Simulation summary

Formula  Symmetry  Functional  Shortest F–neighbor distance in the first coordination shell [Å]  Distance from F to its farthest first-shell neighbor [Å]
C12F8N4S2  C2/m  r2SCAN+D3(BJ)  1.302  1.322
V2OF5  C2  DFT (r2SCAN)  1.928  1.964
C6H6BFO2  P2_1/c  HSE06+D3  1.356  1.356
AsOF  Cc  HSE06+D3  1.779  1.779